First-principles data

r2SCAN+rVV10 gives the reaction NH3(g) → NH2* + H* (dissociative adsorption) at neighbouring atoms of two dimers in one row (bare Ge and bare Ge) on bare silicon (001) wafer surface, 2×1 reconstructed (2.36 nm² cell) (remark: a state with two lone dangling bonds may have a lower, spin-polarized form) a bond distance of the new N-Ge bond in the product state of 1.86 angstrom and a bond distance of the new H-Ge bond in the product state of 1.53 angstrom.